Computed values

* amorphous In-Ga-Zn oxide (In:Ga:Zn = 3:2:1), O atom (neighbours Ga at 1.85 Å (which has 4 O), Zn at 1.86 Å (4 O), In at 2.06 Å (5 O); 2.32 Å from the defect) at an O vacancy (charge +2; the missing O was bonded to 1 In, 2 Ga and 1 Zn; nearest metals In at 2.3 Å, Zn at 2.4 Å, Ga at 2.6 Å, Ga at 2.7 Å and Ga at 3.1 Å): HSE06 ΔSCF on r2SCAN geometries (remark: not checked against measurements; a learned potential made the glass; without the cell's charged background, about 0.2 eV higher per unit of positive charge) E_B(O 1s) − ⟨E_B(O 1s, defect-free film)⟩ 0.75 eV